Calculated properties

Crystal & Symmetry & Case & Theory & Remark & Wavenumber of the lowest-lying optical phonon at the Brillouin zone centre (negative if imaginary) [cm-1] \\
\hline
orthorhombic Pd$_5$Pt & Cmmm & - & DFT (r2SCAN) & - & 115.2 \\
cubic MnFe$_2$Si & Fm$\bar{3}$m & +1.5% uniaxial strain along [001], other dimensions held & DFT (PBEsol) & - & 241.3 \\
trigonal Ca$_2$MgH$_6$ & P$\bar{3}$m1 & - & PBEsol+D3(BJ) & - & -540.5 \\
orthorhombic Ru$_5$Ga & Cmmm & on the lattice of Fe5Ga & DFT (PBEsol) & - & 102.2 \\
hexagonal Cd$_2$MnS$_3$ & P6$_3$mc & +1% biaxial strain in the (11-20) plane & DFT (PBEsol) & not the ground state & 25.43 \\
rhombohedral NaLi$_2$PBr$_6$ & R$\bar{3}$ & - & PET-OMat-S (machine-learned potential) & - & 68.28 \\
tetragonal Na$_2$CsNbO$_4$ & I$\bar{4}$2m & -3% biaxial strain in the (001) plane & hybrid DFT (HSE06) & - & 83.02 \\
tetragonal Ti$_3$Zn & I4/mmm & - & hybrid DFT (HSE06) & - & 149.8 \\
SnGe4Se4Te & R3m & - & DFT (PBEsol) & - & 40.89 \\
hexagonal Ni$_2$Ge (dinickel germanide) & P6$_3$/mmc & -1% biaxial strain in the (0001) plane & PET-OMat-S (machine-learned potential) & - & 99.05 \\
tetragonal TaSiSb & P4/nmm & - & MACE-MPA-0 (machine-learned potential) & - & 88.86 \\
Sr2PbO4 & I4/mmm & - & SevenNet-l3i5 (machine-learned potential) & - & -56.57 \\
monoclinic LiYCl$_4$ & C2/m & +2% uniaxial strain along [010], other dimensions held & r2SCAN+D3(BJ) & - & 70.13 \\
monoclinic ZnIn$_2$Cl$_4$ & C2/m & - & r2SCAN+rVV10 & - & 30.96 \\
rhombohedral NaNbSe$_3$ & R$\bar{3}$ & - & DFT (PBEsol) & - & 44.56 \\
tetragonal Y$_3$CoZn$_2$ & P4/mmm & - & DFT (r2SCAN) & - & 77.06 \\